Simulation summary

formula; case; functional; remark; result
wz-GaN with a cation-site Gd concentration of 33.3%; film orientation (0001), biaxial strain +1%, one Ga32Gd16N48 SQS, switching path: uniform, via layered hexagonal; DFT-LDA; "the same calculation in r2SCAN+rVV10 missed its lab check; real films switch at far lower fields"; "intrinsic coercive field from the maximum slope of the switching path, forward 27.6 MV/cm; intrinsic coercive field for backward switching, from the steepest slope of the energy path 28.1 MV/cm"
gas-phase reaction MoO2Br2 + SiF(OSiH3)3 → MoO(OSi(OSiH3)3)Br2F; "second reactant: a molecular model of a fluoride; surface modeled: silica"; PBE0-D3(BJ)//ωB97X-D3(BJ); not checked against measurements; enthalpy of reaction at 298 K -10.9 kJ/mol
In2O3 in the amorphous state; In atom (bonded to 6 O at 2.14 to 2.38 Å), quenched sample no. 7, free of defects; r²SCAN with semicore states; "such values missed their lab check, which had only other elements; a learned potential made the glass"; quadrupole coupling constant C_Q of ¹¹⁵In 141 MHz
Mo(PhMe) adsorbed on Mo(110) precovered with 9.1 O per nm²; A = 1.75 nm²; rev-vdW-DF2; this method missed its lab check on clean surfaces; formation energy (reference species: Mo(s), CH4(g), H2(g)) 6.09 eV